4H-SiC (space group P63mc), interstitial B, 4H polytype, charge +1 by GGA-PBEsol (remark: from a small supercell, whose images affect the defect strongly) → d(B–C) for the 3 closest C atoms 1.74 Å, harmonic boron–carbon stretch constant for the 3 closest carbon atoms 4.3 eV/Å², d(B–Si) for the 3 closest Si atoms 2.20 Å, harmonic boron–silicon stretch constant for the 3 closest silicon atoms 5.8 eV/Å², boron–silicon separation for the 4th to 6th closest neighbouring silicon atoms 2.29 Å, bond-stretching force constant k between B and its 4th through 6th closest Si atoms 1.9 eV/Å²